First-principles data

hybrid DFT (HSE06) run on cubic NbCr (space group Pm-3m), point defect V_Nb×, 32-atom cell finished: electronic DOS in a window of about ±0.4 eV centered on the Fermi energy = 0.784 states/eV per atom
DFT (r2SCAN) run on trigonal Sr₃TiCr₂O₉ (space group P3m1), point defect V_O× (next to 2 Cr), 45-atom cell finished: electronic DOS in a window of about ±0.4 eV centered on the Fermi energy = 0.349 states/eV per atom, total magnetization of the cell = 0.002 μ_B, maximum site-projected spin moment = 2.242 μ_B
DFT (LDA) run on cubic Mg₃Ni₂Ga (space group Fd-3m), point defect Ge_Ga, 1 in 4 finished: electronic DOS in a window of about ±0.4 eV centered on the Fermi energy = 0.443 states/eV per atom
hybrid DFT (HSE06) run on hexagonal Ag₆InSn (space group P-6m2), point defect Snᵢ×, 24-atom cell (remark: doubtful) finished: electronic DOS in a window of about ±0.4 eV centered on the Fermi energy = 0.229 states/eV per atom
BEEF-vdW run on rhombohedral Bi₄As₃ (space group R-3m), point defect Mg_Bi (3-fold site), 1 in 16 (remark: doubtful) finished: electronic DOS in a window of about ±0.4 eV centered on the Fermi energy = 0.498 states/eV per atom
DFT-PBEsol run on Ti₂AlC MAX phase, point defect Cl_C, 1 in 8 finished: electronic DOS in a window of about ±0.4 eV centered on the Fermi energy = 0.447 states/eV per atom
DFT-PBEsol run on cubic In₇Al (space group Fm-3m) (remark: doubtful) finished: electronic DOS in a window of about ±0.4 eV centered on the Fermi energy = 0.571 states/eV per atom
r2SCAN-L run on NbWMo2Si8 (space group P4/mmm) finished: electronic DOS in a window of about ±0.4 eV centered on the Fermi energy = 0.206 states/eV per atom